First-principles data

Within PBEsol, Pb substituting for Sn in SnGaRu2Sc4 [R-3m, No. 166] (1 in every 4 substituted) is found to have a density of electronic states g(E) within roughly 0.4 eV on either side of the Fermi level of 0.518 states/eV per atom.

Within HSE06, Ta5Te4 [I4/m] is found to have a density of electronic states g(E) within roughly 0.4 eV on either side of the Fermi level of 0.419 states/eV per atom.

A neutral Au vacancy (14-fold site) in InAu3Sc4 [R-3m, No. 166] (32-atom supercell) was studied in PBEsol, where its density of electronic states g(E) within roughly 0.4 eV on either side of the Fermi level equals 0.882 states/eV per atom.

Within r2SCAN, Ti2InGa [P4/mmm] is found to have a density of electronic states g(E) within roughly 0.4 eV on either side of the Fermi level of 0.681 states/eV per atom.

Ni2PdGe2Si [P4mm, No. 99] was studied in optPBE-vdW, where its density of electronic states g(E) within roughly 0.4 eV on either side of the Fermi level equals 0.449 states/eV per atom.

Al2Ag3Co2 [P-1, No. 2] was studied in r2SCAN, where its density of electronic states g(E) within roughly 0.4 eV on either side of the Fermi level equals 0.621 states/eV per atom.

Cd substituting for Zn in Ir3Zn [I4/mmm] (1 in 8) was studied in optB88-vdW, where its density of electronic states g(E) within roughly 0.4 eV on either side of the Fermi level equals 0.636 states/eV per atom.

Within PBEsol, Al6FeSi2 [P-62m, No. 189] is found to have a density of electronic states g(E) within roughly 0.4 eV on either side of the Fermi level of 0.367 states/eV per atom.

Within optPBE-vdW, a neutral Si-on-Cu antisite defect in CuTbSi [P63/mmc, No. 194] (24-atom supercell) is found to have a density of electronic states g(E) within roughly 0.4 eV on either side of the Fermi level of 1.857 states/eV per atom, a degree of spin polarisation around EF of -75.54 %, a net spin magnetic moment per cell of 47.55 μB and a maximum local spin moment of 5.743 μB.

Within PBEsol, neutral H at an interstitial site in Al6CuNi4Rh [Amm2, No. 38] (24-atom supercell) is found to have a density of electronic states g(E) within roughly 0.4 eV on either side of the Fermi level of 0.356 states/eV per atom.

Within r2SCAN+SOC, Al4Mo3Nb [I4mm, No. 107] is found to have a density of electronic states g(E) within roughly 0.4 eV on either side of the Fermi level of 0.607 states/eV per atom and a MoAl–NbAl mixing energy (P4/nmm endmembers as reference) of 11.09 meV per atom.

Within r2SCAN, In4Pd3Ir [P4/mmm, No. 123] is found to have a density of electronic states g(E) within roughly 0.4 eV on either side of the Fermi level of 0.309 states/eV per atom.